First-principles data

compound & symmetry & system & theory & cell parameter a [Å] & cell parameter along the c axis [Å] & density ρ [g cm⁻³] & mean nearest-neighbour distance [Å] & d_min(Si–first shell) [Å] & d_max from Si to its first coordination shell [Å] \\
\hline
Hf₃NbC₂Si₂ & P3m1 & under uniaxial strain of +4.5% in the [11̄00] direction & r²SCAN & 3.347 & 12.97 & 9.636 & 2.371 & 2.686 & 2.794 \\